Simulation summary

formula, symmetry, system, functional, N(E) within ~0.4 eV of EF [states/eV per atom]
PtPbAsO6, "P312, trigonal", "neutral oxygen vacancy, 27-atom host supercell", PBEsol, 0.291